Computed values

| crystal | space group | system | lab value | method | hole eff. mass (directional harmonic avg.) [m_0] |
|---|---|---|---|---|---|
| trigonal bismuth telluride | P-3m1, #164 | -2% biaxial strain in the (0001) plane | unstrained Bi2Te3 (R-3m): hole mass = 0.21 m_e (300 K) | PBEsol+D3(BJ) | 0.465 |